Within GAM, zinc replacing magnesium in tetragonal MgSc2Ni (P4/mmm) (1 in 8) (remark: doubtful: it includes the strain energy of another functional's geometry) is found to have a substitution energy of -0.5 eV.
Within PBEsol, cobalt replacing arsenic in orthorhombic Cu3AsS4 (Pmn21) (1 in 4) is found to have a substitution energy of -0.3 eV.
Within AM05, La substituting for Ca in CaC6 (P63/mmc) (1 in 8) (remark: doubtful: it includes the strain energy of another functional's geometry) is found to have a substitution energy of -0.3 eV.
Within HSE06, nickel replacing platinum (8-fold site) in trigonal Pt2AuZn7 (P3m1) (1 in 6) is found to have a substitution energy of 1.6 eV.
Nitrogen replacing arsenic in SC16 gallium monoarsenide (1 in 16) was studied in PBEsol, where its substitution energy equals 0.7 eV.
Within rVV10, palladium replacing antimony in rhombohedral diantimony tritelluride (1 in 14) is found to have a substitution energy of 0.3 eV.
Within HSE06, fluorine replacing oxygen (next to 2 Cd, 1 Ga and 1 In) in monoclinic CdInGaO4 (Cm) (1 in 16) (remark: doubtful: it includes the strain energy of another functional's geometry) is found to have a substitution energy of -0.5 eV.
Within r2SCAN+rVV10, Ru substituting for Fe in FeSi2 (P4/mmm) (1 in 8) is found to have a substitution energy of -0.3 eV.
Within PET-OMat-S+D3(BJ) (machine-learned potential), Rh substituting for W in 2H-WSe2 (P63/mmc) (1 in 8) is found to have a substitution energy of 1.9 eV.
Ge substituting for Sn in La4SnSb2 (I-42d) (1 in 4) was studied in HSE06, where its substitution energy equals 0.0 eV.
Within r²SCAN, silicon replacing phosphorus in rhombohedral Sn3PO4F3 (R3) (1 in 4) is found to have a substitution energy of 0.8 eV.
Within r²SCAN, bismuth replacing lead (site 3 of 3) in trigonal Pb3HfZr2O9 (P3m1) (1 in 9) is found to have a substitution energy of 2.4 eV.